[mBEEF] Mo2ZnC (P-6m2): density of states within about 0.2 eV of the Fermi level = 0.394 states/eV per atom, mean Fermi velocity = 3.181 10⁵ m/s
[LDA+SOC] A15 Nb3Si (Pm-3n): density of states within about 0.2 eV of the Fermi level = 1.374 states/eV per atom